Task: estimate the r2SCAN+rVV10 result for originally unterminated anatase TiO2(101) in which 5.2 oxygen atoms per nm² have each been exchanged for 2 fluorine (1.16 nm² surface cell) (remark: from a provisional projection).
Answer: average F–Ti ICOHP of added F bonded to 2 Ti -3.29 eV and mean ICOBI per F–Ti bond, added F with 2 Ti neighbors 0.40